Computed values

compound  space group  method  remark  result
AlIn3Sb2As2  Cmm2, orthorhombic  rSCAN  doubtful: it includes the strain energy of another functional's geometry  formation enthalpy -0.32 eV atom⁻¹
Al5InP3As3  Cm  MACE-MPA-0 (machine-learned potential)  -  volume per atom 22.8 Å³/atom